{"compound": "beta-Si3N4", "space_group": "P6_3/m", "system": "point defect Y(Si), charge +1, spin 1, about Cs symmetry, nucleus: N with 2 Si at 1.68 Å and 1 Y at 2.20 Å, 3.0 Å from the atom with the most spin", "method": "r²SCAN on HSE06 geometries", "remark": "in a test radical the isotropic part was over 25% off the all-electron value", "a_iso(¹⁴N) [MHz]": 4.38, "¹⁴N dipolar HFCC A_dip (A∥ = A_iso + 2A_dip) [MHz]": 1.06}
{"compound": "clean Ru(0001)", "system": "reaction APTES → Si(OEt)2(C3H8N)* + OEt* (APTES = (3-aminopropyl)triethoxysilane), 1.01 nm² cell", "method": "optB88-vdW//r²SCAN+rVV10", "remark": "not checked against measurements", "ΔE_rxn (separated reactants → adsorbed products) [eV]": -2.59}
{"compound": "elementary step Ir(CO)3* + * → Ir(CO)2* + CO* on Ir(211)", "method": "harmonic transition-state theory on rev-vdW-DF2", "remark": "this method missed its lab check on barriers", "lg(k_fwd/s⁻¹) at 200 °C": 12.1, "lg(k_fwd/s⁻¹) at 300 °C": 12.3, "lg(k_fwd/s⁻¹) at 400 °C": 12.4, "300 °C reverse rate constant per site at unit coverages, log10(k/s⁻¹)": 5.9}
{"compound": "Sc-substituted wurtzite GaN (25% cation-site substitution)", "system": "(0001) film at 0% biaxial strain, one quasi-random Ga36Sc12N48 cell, single domain", "method": "r2SCAN", "remark": "not checked against measurements", "piezoelectric coefficient e33 [C m⁻²]": 1.43, "piezoelectric coefficient e31 [C m⁻²]": -0.49, "piezoelectric coefficient e15 [C m⁻²]": -0.25, "e31,f piezoelectric coefficient of a substrate-clamped film [C m⁻²]": -1.11}
{"compound": "AlN(0001) with 75% of the surface Al atoms terminated by NH2 and 25% by NH3, after replacement of 6.0 NH2/nm² with Br", "system": "1.00 nm² cell", "method": "r²SCAN+rVV10", "remark": "a rebuilt layer, which a real surface needn't reach; the polar slab has an unscreened field", "Q_Bader (mean) of added Br bound to 1 Al [e]": -0.78, "mean length of the Br-Al bonds formed by added Br with Al coordination number 1 [Å]": 2.382}
{"compound": "gas-phase dissociation EtPO3H2 → CH2P(O)(OH)2 + CH3", "system": "parent molecule: ethylphosphonic acid", "method": "CCSD(T)//ωB97X-D3(BJ)", "remark": "not checked against measurements", "D_0 [eV]": 3.84}
{"compound": "tetragonal SrTiO3", "space_group": "I4/mcm", "system": "point defect V(Sr), charge -1, spin 1/2, about C1 symmetry, nucleus: Sr with 12 O at 2.55 to 3.03 Å, 3.03 Å from the atom with the most spin", "method": "HSE06", "remark": "this charge is never the stable one; some of the distortion may be the host's own; the isotropic part lacks core polarization", "smallest-magnitude principal value of the ⁸⁷Sr hyperfine tensor [MHz]": 3.13, "principal HFCC A(⁸⁷Sr), intermediate in magnitude [MHz]": 3.28, "⁸⁷Sr hyperfine principal component Azz (largest in magnitude) [MHz]": 3.29}
{"compound": "an O vacancy near the interface of Al2O3 on GaN(0001)", "system": "1.1 Å into the amorphous Al2O3 from interface 1, the Ga face, (0001), of GaN against Al2O3, at a site bonded to 2 Al + 1 Ga", "method": "r2SCAN", "remark": "one site in one model; includes a wider rearrangement of the stack; not converged with the cell's size; a lower structure may be missing; the same calculation in HSE06 missed its lab check", "Hubbard U of the defect level, U_eff, with q = +1 as the middle charge state [eV]": -0.10}
{"compound": "trisilylamine adsorbed on amorphous Al2O3 with 7.2 OH per nm²", "system": "coverage 0.90 per nm², intact", "method": "HSE06-D3//r²SCAN+rVV10", "remark": "not checked against measurements; one small patch, and a learned potential made the glass; the surface is metastable, as it has a lower form", "adsorption energy E_ads (negative = exothermic) [eV]": -1.03}
{"compound": "bare TiN(100)", "system": "MoO2Cl2 adsorbed on a full inhibitor layer of butylphosphonic acid (bound by BuPO3H2 → PC4H10O3* + ½ H2; 5.6 per nm²), less one molecule per cell,, 1.78 nm² cell", "method": "optB88-vdW//r²SCAN+rVV10", "remark": "not checked against measurements; the adsorbed precursor is ionized, so this holds only at about one per cell", "E_ads of the molecule (negative = bound) [eV]": -0.87}
{"compound": "low-density amorphous InGaZnO4 (4.75 g/cm³)", "system": "O atom (bonded to 2 In and 2 Ga at 1.86 to 2.19 Å), defect-free, quenched sample 5", "method": "LAK on r²SCAN geometries", "remark": "such values missed their lab check; a learned potential made the glass; the sign means little, as η is near 1", "¹⁷O quadrupolar coupling constant C_Q [MHz]": -2.12}
{"compound": "a-In–Ga–Zn–O with cation ratio In:Ga:Zn = 5:1:6", "system": "O atom (bonded to 2 In, 1 Ga and 1 Zn; 3.23 Å from the defect) at an O vacancy (charge +2; the missing O was bonded to 2 In and 2 Zn; nearest metals Zn at 1.9 Å, In at 2.2 Å, In at 2.3 Å, Zn at 2.6 Å and Ga at 3.2 Å)", "method": "r2SCAN", "remark": "not checked against measurements; a learned potential made the glass; without the cell's charged background, about 0.2 eV higher per unit of positive charge; with the core hole its sign may differ", "initial-state O 1s core-level binding energy shift relative to the O average in the defect-free film [eV]": 0.88, "initial-state O 1s core-level binding energy shift relative to the same atom in the defect-free structure [eV]": -0.13}
{"compound": "the aqueous cleavage of the Si-Ge bond of Si(OSiH3)(GeH3)2-GeH3 (a cluster model of SiGe under its native oxide) by HF2⁻", "system": "3 further explicit waters, etchant at 1 mol/L, associative path", "method": "r²SCAN-D4/SMD//B3LYP-D4", "remark": "this method missed its lab check; rough, as its top isn't a saddle; ωB97M-V's barriers for Ge and SiGe are far above those from measured etch rates", "Δ‡G at 25 °C (greatest increase from the reactants or any preceding local minimum) [kJ/mol]": 62.1, "per-bond log10 TST rate (rate in s⁻¹) for 1 M etchant at T = 25 °C": 1.9}
{"compound": "free-standing (010) slab of polar orthorhombic (Pca21) HfO2 with 6 cation layers", "system": "polar axis c, with 3 H2O taken up on each face per 26 Å² cell", "method": "one-shot HSE06 on r²SCAN+rVV10 orbitals and geometries", "remark": "not checked against measurements; some molecules are loosely bound and turn easily; sensitive to the arrangement of H; the k-mesh can miss a band edge", "electron affinity (EA) from the bulk conduction band minimum, higher-vacuum-level face [eV]": 0.94, "χ (bulk CBM, lower-E_vac side) [eV]": 0.90}
{"compound": "W-doped polar orthorhombic (Pca2_1) Hf0.5Zr0.5O2 with W on 12.5% of the cation sites and compensating vacancies on 6.25% of the cation sites", "system": "stress-free, one quasi-random Zr14Hf12W4O64 cell, single domain, axis 1 the long one and 3 along the polarization as counted from fluorite", "method": "LDA", "remark": "not checked against measurements; uncertain, as one strain is very soft; functionals disagree widely", "piezoelectric strain constant d33 [pm/V]": -38.6}
{"compound": "amorphous SiO2 after drying, with 1.4 free OH/nm² and exposed, strained Si centers", "system": "C atom (in C4F6; bonded to 2 F and C) of reacted hexafluorobutadiene (inserted into a surface Si-O bond), coverage 0.69 per nm²", "method": "r²SCAN ΔSCF on r²SCAN+rVV10 geometries", "remark": "its lab check passed, but had no case like this; one small patch, and a learned potential made the glass; the surface is metastable, as it has a lower form; other products may be lower", "C 1s XPS peak position on a binding-energy scale zeroed at the adsorbate-free surface's vacuum level and calibrated with one measured line [eV]": 295.46}
{"compound": "gas-phase dissociation SiH3(NsBu2)⁺ → SiH3 + NsBu2⁺ (rearranged)", "method": "ωB97M-V//ωB97X-D3(BJ)", "remark": "not checked against measurements", "D(0 K) [eV]": 0.66}
{"compound": "an isolated pair of neutral H and Se atoms", "system": "lowest electronic state found, positive if the Se end is positive", "method": "scalar-relativistic r²SCAN", "electric dipole moment at an internuclear distance of 0.6 Å [D]": -0.88, "electric dipole moment at an internuclear distance of 0.7 Å [D]": -0.90, "electric dipole moment at an internuclear distance of 0.8 Å [D]": -0.87, "electric dipole moment at an internuclear distance of 0.9 Å [D]": -0.81, "electric dipole moment at an internuclear distance of 1 Å [D]": -0.75, "electric dipole moment at an internuclear distance of 1.1 Å [D]": -0.68}
{"compound": "amorphous SiCN:H dielectric whose H atomic fraction is 21% (represented by Si46N32C26H28)", "system": "reaction Si-N + HF → Si-F + H-N of one molecule with one Si-N bond, at one 1.79 Å bond picked as typical, with the attacked Si bonded to 3 N and 1 C, and the leaving N to 3 Si at angles of 116° and 120° to the bond", "method": "r²SCAN on r²SCAN+rVV10 geometries", "remark": "the same calculation in r2SCAN+rVV10 missed its lab check on reaction energies; the glass is a bond-switching model; this glass's gap and easiest reactions may be those of defects; the attacked bond doesn't fully break", "ΔE_rxn (vs. free molecule + empty glass, negative = favourable) [eV]": -0.09}
{"compound": "Al3Sc", "space_group": "Pm-3m", "system": "H trapped at a vacancy of Al", "method": "RPBE on rescaled r²SCAN geometries", "remark": "not checked against measurements", "log10 of the vacancy concentration per host atom required to trap 50% of the H at 100 °C": -8.6, "log10 of the vacancy concentration per host atom required to trap 50% of the H at 400 °C": -4.9, "log10 of the vacancy concentration per host atom required to trap 50% of the H at 800 °C": -3.2}
{"compound": "gaseous Ge(CH2tBu)Cl3", "system": "name: trichloro(neopentyl)germane", "method": "B2GP-PLYP-D3(BJ)//ωB97X-D3(BJ)", "remark": "not checked against measurements; the ion is at best metastable", "adiabatic ionization potential [eV]": 9.81}
{"compound": "the gas-phase protolysis SiHCl3 + HCl → SiCl4 + H2", "method": "r²SCAN-D4//ωB97X-D3(BJ)", "remark": "the same calculation in ωB97M-V missed its lab check on activation energies", "ΔH‡ (298 K, singlet path, vs. separated reactants) [kJ/mol]": 154.0}
{"compound": "gas-phase dissociation Cu(acac)(NCMe)⁻ → Cu(acac)⁻ + MeCN", "system": "NCMe: acetonitrile, acac: acetylacetonato", "method": "ωB97M-V//ωB97X-D3(BJ)", "remark": "not checked against measurements; the ion is at best metastable; a dipole-bound anion wouldn't show in this basis", "D(0 K) [eV]": 0.74}
{"compound": "anatase TiO2", "space_group": "I4_1/amd", "system": "point defect Re(Ti)", "method": "HSE06", "shortest Re–O separation, defect charge +3 [Å]": 1.83, "off-center displacement of Re (charge state +3) [Å]": 0.00, "shortest Re–O separation, defect charge +2 [Å]": 1.82, "off-center displacement of Re (charge state +2) [Å]": 0.10, "shortest Re–O separation, defect charge +1 [Å]": 1.85, "off-center displacement of Re (charge state +1) [Å]": 0.09}